formula  symmetry  theory  remark  formation energy per atom [eV atom⁻¹]  experiment
MnCl2  C2/m  PBE+D2  doubtful: it includes the strain energy of another functional's geometry  -1.15  MnCl2 (R-3m): formation enthalpy = -466.9 kJ/mol (298 K)